## fluorite-type CoSi2 (Fm-3m), Hf on Co's site
GGA-PBEsol results
remark: not checked against measurements
algebraically smallest eigenvalue of Pij, the elastic dipole tensor (positive if the crystal expands): 5.1 eV
second-largest principal component of the elastic dipole tensor (positive if the defect expands the lattice): 25.7 eV
elastic dipole tensor, max. principal value (> 0 for expansion): 25.7 eV

## a-InGaZnO4, O atom (bonded to 2 Ga and 1 Zn; 3.86 Å from the defect) at an O vacancy (charge +2; the missing O was bonded to 2 In and 1 Zn; nearest metals In at 2.2 Å, Ga at 2.4 Å, Zn at 2.7 Å, Ga at 3.0 Å and In at 3.0 Å)
r2SCAN meta-GGA results
remark: such values missed their lab check; a learned potential made the glass
¹⁷O C_Q: -3.85 MHz
EFG asymmetry parameter η: 0.81